Computed values

Compound	System	Theory	Remark	Result
In vacancy near the pseudomorphic In0.5Ga0.5As/InP(001) interface	3.7 Å into the InP from interface 1, at a site bonded to 4 P, Fermi level at the VBM of In0.5Ga0.5As, against tetragonal In	DFT-r2SCAN	one site in one model; the defect moves or rebonds away from this site; not checked against measurements	E_form(q = +1) 3.30 eV; E_form(q = 0) 3.75 eV
c-C(CH)CHCHCHCH/Rh(100)	-	rev-vdW-DF2	this method missed its lab check	formation energy ΔEf with respect to gaseous CH4 and H2 4.59 eV
interstitial O defect in the near-interface region of an amorphous HfO2/monolayer MoS2 stack	0.4 Å into the monolayer MoS2 from interface 1, bonded to 3 Hf at charge +1, bonded to 3 Hf at charge -2, Fermi level at the VBM of monolayer MoS2, against O2 molecules	HISS	one site in one model; the defect moves or rebonds away from this site; its depth differs with its charge; not checked against measurements	E_form(q = +1) -0.11 eV
SiH3SiHSiH3 on the Ni/Si-terminated (111) surface of NiSi at an initial PF3 coverage of 2.6 nm⁻²	1.16 nm² cell	rev-vdW-DF2	this method missed its lab check on clean surfaces	formation energy ΔEf with respect to gaseous SiH4 and H2 -0.87 eV; ΔE_ads relative to the clean surface (positive = weaker adsorption) 0.29 eV
interstitial H atom in the vicinity of the a-Al2O3/a-SiO2 interface	3.0 Å into the amorphous Al2O3 from interface 1, bonded to 1 O at charge +1, bonded to 2 Al at charge -1, Fermi level at the VBM of amorphous Al2O3, against H2 molecules	DFT-r2SCAN	one site in one model; not checked against measurements	E_form(q = -1) 3.55 eV
atomic H adsorbed on Si-terminated Mo3Si(110) precovered with 6.7 I per nm²	1.35 nm² cell	r2SCAN+rVV10//rev-vdW-DF2	the same calculation in rev-vdW-DF2 missed its lab check on clean surfaces	ΔE_form, H2(g) reference -0.09 eV; ΔE_ads relative to the clean surface (positive = weaker adsorption) 0.05 eV
interstitial Li atom in the vicinity of the a-Al2O3/a-InGaZn4O7 interface	1.3 Å into the amorphous Al2O3 from interface 1, bonded to 4 O at charge +1, Fermi level at the VBM of amorphous InGaZn4O7, against bcc Li	DFT-r2SCAN	one site in one model; not checked against measurements	E_form(q = +1) -3.64 eV
As_Si defect near the polar-face SiO2/4H-SiC interface	2.5 Å into the amorphous SiO2 from interface 2, the C face, (000-1), of 4H-SiC against SiO2, at a site bonded to 1 C + 3 O, Fermi level at the VBM of 4H-SiC, against grey As and Si	DFT-HSE06	one site in one model; not checked against measurements	E_form(q = 0) 5.56 eV; E_form(q = -1) 7.82 eV